V₃W₃Al₂ (space group Pmm2, orthorhombic) by r2SCAN => energy above hull 70 meV/atom
TiCo₄Zn₃ (space group I4/mmm, tetragonal) by r2SCAN => energy above hull 82 meV/atom
CaMgHgPb (space group F4̄3m, cubic) by r2SCAN => energy above hull 20 meV/atom
Mn(SO₄)₂ (space group P1̄, triclinic) by r2SCAN+U+rVV10 => energy above hull 24 meV/atom, density 3.19 g/cm³
ZnIn₇ (space group Fm3̄m, cubic) by r2SCAN => energy above hull 76 meV/atom
In6Ga2Bi (space group C2/m) by r2SCAN => energy above hull 95 meV/atom
Nb₃SeI₃Br₄ (space group P3m1, trigonal) by r2SCAN+rVV10 => energy above hull 14 meV/atom
V₃ZnC (space group Cmcm, orthorhombic) by r2SCAN => energy above hull 60 meV/atom